Computed values

formula & space group & case & experiment & method & remark & net magnetization [Bohr magnetons per atom] \\
\hline
TiTaO4 & P21/c & - & - & r²SCAN+rVV10 & - & 0.17 \\
BaSrCo₃O₅ & #44 & - & - & GGA-PBEsol & - & 0.69 \\
MnSi2 & I4/mmm & (001) surface, 7.3 Å film & - & HSE & - & 0.90 \\
copper(II) tetracyanidoborate (CuB₂C₈N₈) & #12 & ultrathin sheet, 2 layers & - & SOGGA & - & 0.05 \\
Mn₂Rh₆B (111) surface & #225 & 8.9 Å film & - & r²SCAN+rVV10 & - & 1.01 \\
CoCu₂Al & - & film with its surfaces parallel to the (11-20) planes, about 8 Å thick & - & GGA-PBEsol & - & 0.26 \\
RhNi₃ (111) surface & #221 & 4.1 Å film & - & HSE & doubtful: the run may have ended in a false, metastable or unconverged electronic or spin state & 1.11 \\
Fe₂Co₂Ge & - & film with its surfaces parallel to the (0001) planes, about 12 Å thick (on the ordered crystal's own axes), with Mn for the outermost Fe & - & DFT-LDA & - & 1.48 \\
Fe6Pt5Ni & Immm & (001) surface, 5.6 Å film & - & GGA-PBEsol & - & 1.70 \\
FePtNi & #5 & - & - & r²SCAN & - & 1.38 \\
FeB & Pnma & - & saturation moment per atom 0.56 μB (extrapolated to 0 K) & r²SCAN & - & 0.89 \\
Cr₂CuAgSbS₆ & #5 & - & - & r²SCAN & - & 0.45 \\
CuNi₂GeO₆ & #146 & - & - & r²SCAN & - & 0.30 \\
VNbO₄ & #15 & - & - & GGA-PBEsol & - & 0.33 \\
Sr₂OsRhO₆ & #148 & - & - & r²SCAN & - & 0.30 \\
GdCoSi3 & Fmm2 & - & - & HSE & - & 1.40 \\
FePdNi4 & C2/m & (100) surface, 7.5 Å film & - & r²SCAN & - & 1.07 \\
FeN4 & P-1 & (110) surface, 5.3 Å film & - & HSEsol & - & 0.53 \\
Fe₂Pd₆Ag (001) surface & #12 & 7.6 Å film & - & HSE12s & - & 0.92 \\
orthorhombic lanthanum vanadium trioxide (100) surface & - & 11.0 Å film & - & r²SCAN & not the ground state & 0.40 \\
Mn2FeGe & - & (110) film, about 8 Å thick, with Re for the outermost Mn & - & GGA-PBEsol & doubtful & 0.27 \\
Co₅Si (110) surface & #123 & 5.4 Å film & - & HISS & doubtful: the cells may be in different spin or electronic states, so their differences needn't come from the stated change & 1.48 \\
CeY₂In₃ & #123 & - & - & HSE & doubtful & 0.16 \\
PtPd4Ni4 & I4/mmm & (110) surface, 11.3 Å film & - & HSE & doubtful: the cells may be in different spin or electronic states, so their differences needn't come from the stated change & 0.64 \\
VFePt₂ (100) surface & #59 & 8.6 Å film & - & r²SCAN & doubtful & 0.39 \\
plutonium(III) oxyfluoride (PuOF) & #129 & - & - & GGA-PBEsol & - & 1.67 \\
VCr₃Fe₅ & #44 & - & - & optB86b-vdW & doubtful & 1.01 \\
Co₂Pd & #189 & - & - & optPBE-vdW & - & 1.26 \\
Mn2Ag2AlS6 & - & (010) film, about 10 Å thick (on the ordered crystal's own axes), with Se for the outermost S & - & HSE & - & 0.45 \\
CoPdNi (100) surface & #12 & 21.3 Å film & - & r²SCAN & - & 1.03 \\
Ni & Fm-3m & (111) surface, 6.0 Å film & - & DFT-LDA & - & 0.65 \\
orthorhombic perovskite samarium scandium oxide & - & - & - & HSE & - & 1.00 \\